DFT results

- LaCo$_{2}$Ga$_{2}$B (space group P4/mmm), +3.38% [100]/[001] shear strain: DFT (PBEsol) (remark: without LO-TO splitting) highest zone-center phonon frequency 560 cm⁻¹
- In$_{3}$Al$_{3}$P$_{5}$Sb (space group Cm): DFT (PBEsol) (remark: without LO-TO splitting) highest zone-center phonon frequency 426 cm⁻¹
- CsCl-type AuMg: HSE12+SOC (remark: without LO-TO splitting) highest zone-center phonon frequency 202 cm⁻¹
- Sc$_{2}$Ge (space group P-3m1): DFT-LDA (remark: without LO-TO splitting) highest zone-center phonon frequency 239 cm⁻¹